First-principles data

Ti$_{3}$CrCo$_{2}$ (space group P$\bar{3}$m1, trigonal) by r2SCAN → formation energy -0.20 eV/atom
NaCuTe (space group P4/nmm, tetragonal) by r2SCAN+rVV10 → formation energy -0.57 eV/atom
HoGeSi (space group Cmcm) by LDA → formation energy -0.66 eV/atom
matlockite-type NdOCl by r2SCAN+rVV10 → formation energy -3.47 eV/atom; vs lab value: formation enthalpy = -241.7 kcal/mol (298 K)
LiMn2Ni9 (space group P4/mmm) by r2SCAN → formation energy -0.10 eV/atom
Ni2Te (space group P-3m1) by r2SCAN+rVV10 → formation energy -0.12 eV/atom
BaPdAl$_{4}$ (space group Pmma, orthorhombic) by r2SCAN → formation energy -0.49 eV/atom
RuW7Si16O48 (space group C2) by r2SCAN+U → formation energy -2.62 eV/atom
GdNi2Sn (space group Pmma) by r2SCAN → formation energy -0.48 eV/atom
Nb$_{4}$GaSnC$_{2}$ (space group P$\bar{6}$m2, hexagonal) by r2SCAN → formation energy -0.54 eV/atom
Hf$_{3}$SnO$_{8}$ (space group P1, triclinic) by r2SCAN → formation energy -3.29 eV/atom
Ca3Ag5 (space group P-62m) by r2SCAN → formation energy -0.26 eV/atom
ZrPdSn (space group F-43m) by r2SCAN → formation energy -0.86 eV/atom
La3MgN (space group Pm-3m) by PBEsol → formation energy -0.64 eV/atom
Y16TaMo15O48 (space group P-1) by HSE06 → formation energy -2.69 eV/atom
Pd$_{4}$Cu$_{5}$ (space group I4/mmm, tetragonal) by r2SCAN → formation energy -0.08 eV/atom